formula & symmetry & system & functional & remark & ΔEf [eV per atom] \\
\hline
BeMg2S2Se & Cm, No. 8 & - & AM05 & doubtful: it includes the strain energy of another functional's geometry & -1.1 \\
Ga4GeLaRhSi & P4mm, No. 99 & - & hybrid DFT (HSE06) & - & -0.6 \\
Cl3FRb2V & Immm, No. 71 & - & DFT (r2SCAN) & not the ground state & -2.3 \\
HfRu2Si2 & I4/mmm, No. 139 & - & DFT (PBEsol) & - & -0.8 \\
IrMn4Pt3Sn4 & P-43m, No. 215 & - & TM & - & -0.3 \\
N4Nb2WZr & P3m1, No. 156 & - & hybrid DFT (HSE06) & doubtful: it includes the strain energy of another functional's geometry & -1.0 \\
C2FeV5 & Pmn2_1, No. 31 & - & DFT (r2SCAN) & - & -0.3 \\
Cu3Ni3Sn2 & Pm, No. 6 & - & MACE-MPA-0 (machine-learned potential) & - & -0.1 \\
Al4GaN3As2 & P1 & - & DFT (PBEsol) & - & -0.7 \\
ScGeTe4 & Cmc21 & - & r2SCAN+rVV10 & - & -0.6 \\
Mg3Hf2TiN6 & C2/m & - & MACE-MPA-0 (machine-learned potential) & - & -1.5 \\
perovskite GaO3Y & - & - & hybrid DFT (HSE06) & - & -2.9 \\
Au2C3S2Se & P-1, No. 2 & - & SOGGA & doubtful: it includes the strain energy of another functional's geometry & 0.2 \\
Ag2Al4Ni & I4mm, No. 107 & - & hybrid DFT (HSE06) & doubtful: it includes the strain energy of another functional's geometry & -0.2 \\
CoGaMo4S8 & F-43m, No. 216 & - & PET-OMat-S (machine-learned potential) & - & -0.7 \\
InSbSe3 & Cmc2_1, No. 36 & two-dimensional crystal, 1 layer & r2SCAN+D3(BJ) & - & -0.4 \\
CsKS & Pnma, No. 62 & - & DFT (r2SCAN) & - & -1.3 \\
HgSTeZn & P2, No. 3 & - & PET-MAD-S 1.6+D3(BJ) (machine-learned potential) & - & -0.4 \\
Cd2Hg8S5Se3Te2 & C2, No. 5 & - & MS1 & doubtful: it includes the strain energy of another functional's geometry & -0.2 \\
Y16Sc3Al5O36 & P1 & - & DFT (r2SCAN) & - & -3.7 \\
C3N3Ti4V2 & P3m1, No. 156 & - & r2SCAN+rVV10 & - & -1.4 \\
MoSSe & Pnnm & - & PET-OMAD-S (machine-learned potential) & doubtful: it includes the strain energy of another functional's geometry & -0.9 \\
Mg4MnSTe4 & I-4 & - & DFT (r2SCAN) & doubtful: it includes the strain energy of another functional's geometry & -1.1 \\
Ca2Ta3NbRu6 & I4mm & - & SevenNet-l3i5 (machine-learned potential) & - & -0.3 \\
MnSe4Y2 & Fd-3m, No. 227 & - & DFT (r2SCAN) & doubtful: it includes the strain energy of another functional's geometry & -1.8 \\
LuVO3 & Pnma & - & DFT (r2SCAN) & - & -3.3 \\
Al5Sc6Zn & Cmmm, No. 65 & - & DFT (LDA) & doubtful: it includes the strain energy of another functional's geometry & -0.5 \\
As2CaP4Sr & P1, No. 1 & - & rVV10 & doubtful: it includes the strain energy of another functional's geometry & -0.6 \\
InPd2Zr & P4/mmm, No. 123 & - & DFT (LDA) & doubtful: it includes the strain energy of another functional's geometry & -0.6 \\
CuNi2Au3Ag3In6 & R3 & - & GAM & doubtful: it includes the strain energy of another functional's geometry & 0.1 \\
AgAu2Pd3Sn6 & C2/m, No. 12 & - & DFT (r2SCAN) & - & -0.3 \\
PdRuZr2 & P4/mmm, No. 123 & - & DFT (r2SCAN) & - & -0.6 \\